DFT results

Formula & Symmetry & Theory & Result \\
\hline
C1 La2 Ni1 Pt1 & P4/mmm & r2SCAN & La 5d electron count per atom (filled states) 2.0; mean energy of the filled lanthanum 5d states measured from the Fermi level -2.74 eV; La 4f electron count per atom (filled states) 0.2; mean energy of the filled lanthanum 4f states measured from the Fermi level -2.24 eV; Ni 3d electron count per atom (filled states) 8.6; mean energy of the filled nickel 3d states measured from the Fermi level -2.45 eV \\
Co7O2(AsO6)(AsO4) & Imma & r2SCAN+U & Co 3d electron count per atom (filled states) 7.2; centroid of the occupied Co 3d PDOS (E$_{VBM}$ = 0) -2.85 eV; As 4s electron count per atom (filled states) 0.6; centroid of the occupied As 4s PDOS (E$_{VBM}$ = 0) -10.48 eV; As 4p electron count per atom (filled states) 1.2; centroid of the occupied As 4p PDOS (E$_{VBM}$ = 0) -6.74 eV \\
Mg1 Mn4 S8 Zn1 & I$\bar{4}$m2 & r2SCAN & Zn 3d electron count per atom (filled states) 10; mean energy of the filled zinc 3d states measured from the Fermi level -7.19 eV; Mn 3d electron count per atom (filled states) 5.2; mean energy of the filled manganese 3d states measured from the Fermi level -3.51 eV; S 3p electron count per atom (filled states) 4.9; mean energy of the filled sulfur 3p states measured from the Fermi level -3.45 eV \\
CaPa2MoO8 & Cmmm & r2SCAN & Pa 6d electron count per atom (filled states) 1.5; centroid of the occupied Pa 6d PDOS (E$_{VBM}$ = 0) -5.32 eV; Pa 5f electron count per atom (filled states) 1.5; centroid of the occupied Pa 5f PDOS (E$_{VBM}$ = 0) -3.98 eV; Mo 4d electron count per atom (filled states) 3.7; centroid of the occupied Mo 4d PDOS (E$_{VBM}$ = 0) -3.83 eV \\
Ag1 F1 Ni1 O4 S1 & P$\bar{1}$ & r2SCAN+U & Ag 4d electron count per atom (filled states) 9.9; centroid of the occupied Ag 4d PDOS (E$_{VBM}$ = 0) -0.82 eV; Ni 3d electron count per atom (filled states) 8.2; centroid of the occupied Ni 3d PDOS (E$_{VBM}$ = 0) -3.07 eV; S 3p electron count per atom (filled states) 1.2; centroid of the occupied S 3p PDOS (E$_{VBM}$ = 0) -7.24 eV \\
Ga2 Mn3 Si1 Tm3 & P$\bar{6}$2m & r2SCAN & Ga 4p electron count per atom (filled states) 2.7; mean energy of the filled gallium 4p states measured from the Fermi level -1.84 eV; Si 3p electron count per atom (filled states) 3.5; mean energy of the filled silicon 3p states measured from the Fermi level -3.09 eV \\
La3 Ni4 Y1 & Pmm2 & r2SCAN & La 5d electron count per atom (filled states) 2.4; mean energy of the filled lanthanum 5d states measured from the Fermi level -2.01 eV; La 4f electron count per atom (filled states) 0.2; mean energy of the filled lanthanum 4f states measured from the Fermi level -1.55 eV; Y 4d electron count per atom (filled states) 2.0; mean energy of the filled yttrium 4d states measured from the Fermi level -1.94 eV \\
Fe3 Ta1 Ti2 & P4/mmm & r2SCAN & Ti 3d electron count per atom (filled states) 2.9; mean energy of the filled titanium 3d states measured from the Fermi level -2.17 eV; Ta 5d electron count per atom (filled states) 4.1; mean energy of the filled tantalum 5d states measured from the Fermi level -3.04 eV; Fe 3d electron count per atom (filled states) 6.9; mean energy of the filled iron 3d states measured from the Fermi level -2.06 eV \\
Al2 Cl8 Cs1 Ga1 & R$\bar{3}$ & r2SCAN+rVV10 & Cs 5p electron count per atom (filled states) 6.0; centroid of the occupied Cs 5p PDOS (E$_{VBM}$ = 0) -6.49 eV; Ga 4s electron count per atom (filled states) 2.0; centroid of the occupied Ga 4s PDOS (E$_{VBM}$ = 0) -2.05 eV; Ga 4p electron count per atom (filled states) 0.7; Al 3p electron count per atom (filled states) 1.5 \\
MgZrNiRh & F-43m & r2SCAN & Zr 4d electron count per atom (filled states) 3.2; mean energy of the filled zirconium 4d states measured from the Fermi level -2.75 eV; Ni 3d electron count per atom (filled states) 8.9; mean energy of the filled nickel 3d states measured from the Fermi level -2.02 eV; Rh 4d electron count per atom (filled states) 8.5; mean energy of the filled rhodium 4d states measured from the Fermi level -2.94 eV \\
Pd4 Pt5 Sn4 & I4/m & r2SCAN & Pd 4d electron count per atom (filled states) 9.4; mean energy of the filled palladium 4d states measured from the Fermi level -2.92 eV; Pt 5d electron count per atom (filled states) 9.1; mean energy of the filled platinum 5d states measured from the Fermi level -3.38 eV; Sn 5s electron count per atom (filled states) 1.4; mean energy of the filled tin 5s states measured from the Fermi level -8.33 eV \\
C$_{16}$H$_{17}$ClO$_{6}$ & C2 & r2SCAN+rVV10 & Cl 3p electron count per atom (filled states) 5.1; centroid of the occupied Cl 3p PDOS (E$_{VBM}$ = 0) -2.08 eV \\
Bi1 Cs1 O2 & C2/c & r2SCAN & O 2p electron count per atom (filled states) 5.1; centroid of the occupied O 2p PDOS (E$_{VBM}$ = 0) -1.81 eV \\
Cu1 F6 Hg1 K1 & P312 & r2SCAN & K 3p electron count per atom (filled states) 6.0; centroid of the occupied K 3p PDOS (E$_{VBM}$ = 0) -9.79 eV; Cu 3d electron count per atom (filled states) 8.7; centroid of the occupied Cu 3d PDOS (E$_{VBM}$ = 0) -3.33 eV; Hg 5d electron count per atom (filled states) 9.9; centroid of the occupied Hg 5d PDOS (E$_{VBM}$ = 0) -3.55 eV \\
C$_{24}$H$_{40}$CoN$_{2}$Si$_{2}$ & P$\bar{1}$ & r2SCAN+rVV10 & Si 3p electron count per atom (filled states) 1.5; centroid of the occupied Si 3p PDOS (E$_{VBM}$ = 0) -4.87 eV; C 2p electron count per atom (filled states) 3.1; centroid of the occupied C 2p PDOS (E$_{VBM}$ = 0) -6.31 eV \\
La3 Nb1 O7 & C222$_{1}$ & r2SCAN & La 5d electron count per atom (filled states) 1.1; centroid of the occupied La 5d PDOS (E$_{VBM}$ = 0) -2.06 eV; La 4f electron count per atom (filled states) 0.2; centroid of the occupied La 4f PDOS (E$_{VBM}$ = 0) -1.04 eV; Nb 4d electron count per atom (filled states) 2.5; centroid of the occupied Nb 4d PDOS (E$_{VBM}$ = 0) -3.35 eV \\
Pt5 Rh1 Ti2 & Pbam & r2SCAN & Ti 3d electron count per atom (filled states) 2.7; mean energy of the filled titanium 3d states measured from the Fermi level -3.14 eV; Rh 4d electron count per atom (filled states) 8.3; mean energy of the filled rhodium 4d states measured from the Fermi level -2.92 eV; Pt 5d electron count per atom (filled states) 8.9; mean energy of the filled platinum 5d states measured from the Fermi level -3.99 eV \\
Ce1 F4 Li1 & I4$_{1}$/a & r2SCAN+U & Ce 5d electron count per atom (filled states) 0.9; centroid of the occupied Ce 5d PDOS (E$_{VBM}$ = 0) -6.30 eV; Ce 4f electron count per atom (filled states) 1.2; centroid of the occupied Ce 4f PDOS (E$_{VBM}$ = 0) -0.35 eV; F 2p electron count per atom (filled states) 5.6; centroid of the occupied F 2p PDOS (E$_{VBM}$ = 0) -5.53 eV \\
Cu2 Ge1 La1 N1 & Cmcm & r2SCAN & La 5d electron count per atom (filled states) 1.8; mean energy of the filled lanthanum 5d states measured from the Fermi level -2.75 eV; La 4f electron count per atom (filled states) 0.2; mean energy of the filled lanthanum 4f states measured from the Fermi level -1.71 eV; Cu 3d electron count per atom (filled states) 9.6; mean energy of the filled copper 3d states measured from the Fermi level -3.35 eV \\
Pt1 Si2 Y2 & C2/m & r2SCAN & Y 4d electron count per atom (filled states) 2.1; mean energy of the filled yttrium 4d states measured from the Fermi level -2.55 eV; Pt 5d electron count per atom (filled states) 8.9; mean energy of the filled platinum 5d states measured from the Fermi level -4.07 eV; Si 3p electron count per atom (filled states) 3.0; mean energy of the filled silicon 3p states measured from the Fermi level -3.19 eV \\
Al1 Ca2 P3 Pt7 & I$\bar{4}$m2 & r2SCAN & Pt 5d electron count per atom (filled states) 8.9; mean energy of the filled platinum 5d states measured from the Fermi level -4.01 eV; Al 3p electron count per atom (filled states) 2.2; mean energy of the filled aluminum 3p states measured from the Fermi level -5.10 eV; P 3p electron count per atom (filled states) 3.9; mean energy of the filled phosphorus 3p states measured from the Fermi level -4.98 eV \\
Na2TlPuCl8 & P2/m & r2SCAN+U & Cl 3p electron count per atom (filled states) 5.5; centroid of the occupied Cl 3p PDOS (E$_{VBM}$ = 0) -2.55 eV \\
Ra4Cu2Sc2O9 & Fmmm & r2SCAN+U & Cu 3d electron count per atom (filled states) 9.3; centroid of the occupied Cu 3d PDOS (E$_{VBM}$ = 0) -3.70 eV; Sc 3d electron count per atom (filled states) 1.3; centroid of the occupied Sc 3d PDOS (E$_{VBM}$ = 0) -2.11 eV; O 2p electron count per atom (filled states) 5.2; centroid of the occupied O 2p PDOS (E$_{VBM}$ = 0) -1.69 eV \\
Pd2 Ti1 Zn1 & I4/mmm & r2SCAN & Ti 3d electron count per atom (filled states) 2.9; mean energy of the filled titanium 3d states measured from the Fermi level -2.51 eV; Pd 4d electron count per atom (filled states) 9.3; mean energy of the filled palladium 4d states measured from the Fermi level -4.11 eV; Zn 3d electron count per atom (filled states) 10; mean energy of the filled zinc 3d states measured from the Fermi level -7.79 eV \\